| Crystal | System | Functional | Remark | Initial-state Hf 4f binding-energy shift from the perfect crystal (one atom 3.3 Å from the defect's centre) [eV] | Initial-state Hf 4f binding-energy shift from the perfect crystal (mean over 4 atoms 3.4 Å from the defect's centre) [eV] | Initial-state Hf 4f binding-energy shift from the perfect crystal (one atom 3.5 Å from the defect's centre) [eV] | Initial-state Hf 4f binding-energy shift from the perfect crystal (one atom 3.6 Å from the defect's centre) [eV] | Initial-state Hf 4f binding-energy shift from the perfect crystal (one atom 4.0 Å from the defect's centre) [eV] |
|---|---|---|---|---|---|---|---|---|
| m-hafnium oxide | Zr_Hf, q = 0 | r2SCAN | such values missed their lab check, which had only other elements; the frozen core may make Hf's shifts 10 to 20% too large | 0.00 | 0.00 | 0.00 | 0.01 | -0.01 |